Simulation summary

Crystal  Symmetry  Case  Functional  Remark  dNN(Cd), bulk, q = -1 [angstrom]  Löwdin atomic charge on Cd in the bulk (q = -1) [e]  Hirshfeld μ(Cd), bulk site, charge state -1 [μB]
Si  Fd-3m  Cd substituting for Si at the Lomer dislocation, Burgers vector 1/2⟨110⟩, line along ⟨110⟩, glide plane (001), core structure: 5/7 ring, one defect per 15.4 Å of line  DFT-r2SCAN  the crystal between the cell's cores is strongly sheared  2.48  1.28  0.14